Simulation summary

Cs$_2$Te$_2$ (Pbam) / r2SCAN+rVV10 / heat of formation -1.10 eV per atom
Ni$_2$Gd$_2$O$_7$ (Fd$\bar{3}$m), gap: HSE06, wavelength: 589, thickness: 500 / r2SCAN with independent particles and HSE06's gap / abs. coeff. (589 nm) 16.06 per μm / photovoltaic efficiency limit for an absorber thickness of 500 nm 27.4 % / independent-particle electronic dielectric constant 9.58